Computed values

N12-SX run on (11-20) HgSbP surface (P3m1, trigonal), t_film = 5.8 Å (remark: doubtful: this k-mesh is coarse for a metal) finished: CBM depth below vacuum = 3.48 eV